Ag1 Cu3 Lu1 Mg1 (R3m, rhombohedral) | DFT (r2SCAN) (remark: without LO-TO splitting) | highest zone-center phonon frequency 270 cm⁻¹
Fe2CoPtNi2 (P4mm), -2.4% biaxial strain in the (110) plane, other dimensions held | PET-OMat-S (machine-learned potential) (remark: without LO-TO splitting) | highest zone-center phonon frequency 294 cm⁻¹
Ba2MgIn3 (Cm) | MACE-MPA-0 (machine-learned potential) (remark: without LO-TO splitting) | highest zone-center phonon frequency 193 cm⁻¹
BaB2GeO6 (R-3) | r2SCAN+D3(BJ) (remark: without LO-TO splitting) | highest zone-center phonon frequency 1246 cm⁻¹